Computed values

crystal  symmetry  functional  result
Zr$_5$Co$_3$  P6$_3$/mcm, no. 193  DFT-r2SCAN  shortest Zr–Co bond length 2.67 Å
SrCa$_2$Ir  Cmcm, no. 63  DFT-r2SCAN  shortest Ca–Ir bond length 2.95 Å; shortest Sr–Ir bond length 3.09 Å
potassium tetrabromomercurate (K$_2$HgBr$_4$)  Pbam, no. 55  r2SCAN+rVV10  shortest Hg–Br bond length 2.60 Å; shortest K–Br bond length 3.27 Å
Fe$_2$Ti$_3$Sb(PO$_4$)$_6$  P1, no. 1  r2SCAN+U  shortest P–O bond length 1.50 Å; shortest Ti–O bond length 1.87 Å; shortest Fe–O bond length 2.10 Å; shortest Sb–O bond length 2.18 Å
ZrNb$_3$In$_2$C$_2$  P3m1, no. 156  DFT-r2SCAN  shortest Nb–C bond length 2.20 Å; shortest Zr–C bond length 2.27 Å; shortest Nb–In bond length 3.04 Å
Cr$_2$MnB$_2$  P4/mbm, no. 127  DFT-r2SCAN  nearest-neighbour spacing d(B–B) 1.79 Å; shortest Cr–B bond length 2.20 Å; shortest Mn–B bond length 2.23 Å
La4Mg3Ag  P4/mmm  DFT-r2SCAN  shortest La–Ag bond length 3.33 Å; shortest La–Mg bond length 3.41 Å
SrTcF$_6$  R$\bar{3}$m, no. 166  DFT-r2SCAN  shortest Tc–F bond length 1.94 Å; shortest Sr–F bond length 2.66 Å
Ag$_6$ReBr$_{12}$  R$\bar{3}$, no. 148  r2SCAN+rVV10  shortest Re–Br bond length 2.49 Å; shortest Ag–Br bond length 2.66 Å
Pd$_2$Ag$_6$Au  P4$_2$/mnm, no. 136  DFT-r2SCAN  nearest-neighbour spacing d(Ag–Ag) 2.86 Å; shortest Pd–Ag bond length 2.86 Å; shortest Pd–Au bond length 2.86 Å
RbSrNbO$_4$  P2$_1$/m, no. 11  DFT-r2SCAN  shortest Nb–O bond length 1.83 Å; shortest Sr–O bond length 2.46 Å; shortest Rb–O bond length 2.78 Å
Co$_6$RhPt  P$\bar{6}$m2, no. 187  DFT-r2SCAN  nearest-neighbour spacing d(Co–Co) 2.45 Å; shortest Co–Rh bond length 2.57 Å; shortest Co–Pt bond length 2.58 Å
Ti$_2$Ni$_9$Ru  P4/mmm, no. 123  DFT-r2SCAN  nearest-neighbour spacing d(Ni–Ni) 2.52 Å; shortest Ti–Ni bond length 2.52 Å; shortest Ni–Ru bond length 2.53 Å
Zr2CrPt  P4/mmm  DFT-r2SCAN  shortest Zr–Cr bond length 2.82 Å; shortest Zr–Pt bond length 2.88 Å
LaPdZn$_2$Ga  Imm2, no. 44  DFT-r2SCAN  shortest Zn–Ga bond length 2.47 Å; shortest Pd–Ga bond length 2.52 Å; nearest-neighbour spacing d(Zn–Zn) 2.54 Å; shortest La–Pd bond length 3.24 Å
MnFeSi$_2$O$_6$  C2/c, no. 15  r2SCAN+U  shortest Si–O bond length 1.61 Å; shortest Fe–O bond length 1.96 Å; shortest Mn–O bond length 2.13 Å